Computed values

compound, space group, functional, B0 [GPa]
monoclinic AuBi₃O₆, P2/m, GGA-PBEsol, 89
Mg2PH, R-3m, GGA-PBEsol, 47
tetragonal GaRuSr, P4/nmm, GGA-PBEsol, 44
hexagonal CuLa₂NiSb₂, P-6m2, PET-OMat-S (machine-learned potential), 76